[r²SCAN+rVV10] γ-ZrH (space group P42/mmc, #131) (remark: doubtful: it includes the strain energy of another functional's geometry): heat of formation = -0.51 eV/atom
[HSE06] Ru2Ir2CuAl3(10-10) surface (space group R-3m, #166), t_film = 6.1 Å (remark: doubtful: it includes the strain energy of another functional's geometry): surface formation energy = 2.82 J m⁻²
[PBEsol] CuSn2As3 (space group Cc, #9): lowest zone-centre optic mode frequency (negative when imaginary) = 42.77 cm^-1
[r2SCAN] Rb4NiO4 (space group C2/m): total magnetic moment per atom = 0.22 Bohr magnetons per atom
[rev-vdW-DF2] ordered WS1.5Se0.5 (space group Imm2, #44), neutral Se_{W} (next to 4 S and 2 Se), 24-atom supercell, elemental reference states (remark: doubtful: it includes the strain energy of another functional's geometry): E_form = 6.17 eV
[LDA] IrIn2(110) surface (space group Fm-3m, #225), t_film = 6.7 Å: vacuum work function = 4.66 eV
[PBEsol] CoCN2 (space group P63/mmc, #194), neutral V_{C}, 32 atoms/cell: mean density of states in a window of roughly ±0.4 eV centred on EF = 0.379 states/eV per atom
[LDA] Sc6C2Bi3(101) surface (space group I4/mmm, #139), t_film = 8.7 Å: vacuum work function = 3.59 eV
[r2SCAN] Cu2HgSiSe2Te2 (space group Aem2, #39): absorption edge at α = 10 μm⁻¹ = 1.503 eV, R(589 nm) = 35.91 %, n at 589 nm = 3.288, absorption index k at 589 nm = 1.460, n at 193 nm = 1.984, absorption index k at 193 nm = 1.941
[BEEF-vdW] BaAuSb (space group P63/mmc, #194): theoretical gap between the highest occupied and lowest unoccupied levels = 0.000 eV
[r2SCAN] L12 AuCu3, Ni_{Cu}, 1-in-24 replacement: energy of substitution = 0.17 eV
[r²SCAN+SOC] NbPdGe (space group P-62m, #189), neutral Nb_{Pd}, 27-atom supercell, elemental reference states (remark: doubtful: it includes the strain energy of another functional's geometry): E_form = -0.20 eV